With LDA, we obtain for intermetallic Hf₄Ru₃Co (Pmmm) (-0.5% (001) biaxial strain) a theoretical energy band gap of 0.00 eV.